At the r²SCAN ΔSCF on r²SCAN+rVV10 geometries level, a surface Zr atom (bonded to 6 O, and to C of the adsorbate; 0.8 Å below the adsorbate-free surface's top heavy atom) beside intact adsorbed AlEt3 on bare m-ZrO2(-111) surface (adsorbed at a surface density of 0.75 × 10¹⁴ per cm²) (remark: its lab check passed, but had no case like this; less sure for a transition metal in a compound) shows a Zr 3d5/2 binding energy shift relative to the substrate peak of 0.00 eV, a Zr 3d5/2 XPS shift due to initial-state effects, measured from the substrate's own peak of 0.06 eV and a Zr 3d5/2 final-state shift vs. the substrate line of -0.06 eV.